{"formula": "Zr3Ni3PdAs4", "sg": "Pm, monoclinic", "xc": "r2SCAN meta-GGA", "C11 [GPa]": 201, "C12 [GPa]": 95.9, "C13 [GPa]": 95.4, "C22 [GPa]": 223, "C23 [GPa]": 109, "C33 [GPa]": 247}
{"formula": "La2Al3", "sg": "Cmce, orthorhombic", "xc": "r2SCAN meta-GGA", "C11 [GPa]": 83.1, "C12 [GPa]": 43.4, "C13 [GPa]": 34.8, "C22 [GPa]": 97.8, "C23 [GPa]": 43.0, "C33 [GPa]": 105}
{"formula": "Sc2Cr4Si3C3", "sg": "C2/c, monoclinic", "xc": "r2SCAN meta-GGA", "C46 [GPa]": 0.2}
{"formula": "Li6ZnO4", "sg": "P4_2/nmc, tetragonal", "xc": "r2SCAN meta-GGA", "C11 [GPa]": 184, "C12 [GPa]": 57.2, "C13 [GPa]": 47.1, "C33 [GPa]": 183, "C44 [GPa]": 65.4, "C66 [GPa]": 65.1}
{"formula": "La2PtCu", "sg": "Pmc2_1, orthorhombic", "xc": "r2SCAN meta-GGA", "C44 [GPa]": 13.6, "C55 [GPa]": 14.6, "C66 [GPa]": 21.1}
{"formula": "V5Mo4Cr", "sg": "P4/mmm", "xc": "r2SCAN meta-GGA", "C11 [GPa]": 364, "C12 [GPa]": 120, "C13 [GPa]": 124, "C33 [GPa]": 351, "C44 [GPa]": 41.5, "C66 [GPa]": 44.8}
{"formula": "Ag2Ga2GeO6", "sg": "C2/m, monoclinic", "xc": "r2SCAN meta-GGA", "C44 [GPa]": 6.1, "C55 [GPa]": 5.8, "C66 [GPa]": 85.0, "C15 [GPa]": 0.9, "C25 [GPa]": 4.7, "C35 [GPa]": 13.1}
{"formula": "BiNiSc2O6", "sg": "R3, rhombohedral", "xc": "r2SCAN+U", "C15 [GPa]": 6.5}